Measurements on CuSbSe2 (Pnma) find a band gap of 1.09 eV (approximate value). At the HSE06 level, chalcostibite-type CuSbSe2 shows a calculated least direct gap of 0.73 eV and a calculated band gap with spin-orbit coupling of 0.60 eV.